DFT results

rev-vdW-DF2//r2SCAN+rVV10 run on Cl-covered Si(001)-2×1, strained by −3.0% in its plane, reaction GeH4(g) + Cl* → H* + GeH3Cl(g) (exchange with a surface group; the two bonds swap partners) at a surface Si atom, 2.22 nm² cell (remark: not checked against measurements; includes a rearrangement after desorption) finished: overall kinetic barrier for reaction and desorption (largest cumulative climb between any state and a later one) = 1.64 eV